DFT results

r2SCAN meta-GGA gives Ti2Ni3Cu3 (R32) a shear modulus of 57 GPa and a Young's modulus of 155 GPa. r2SCAN+rVV10 predicts that Cs3TiTe3 (C2/m) has a shear modulus of 5 GPa and a Young's modulus of 14 GPa. r2SCAN meta-GGA gives Ra4HfO6 (R-3c) a shear modulus of 35 GPa and a Young's modulus of 91 GPa. r2SCAN+rVV10 predicts that PbGe2I6 (R-3m) has a shear modulus of 9 GPa and a Young's modulus of 24 GPa.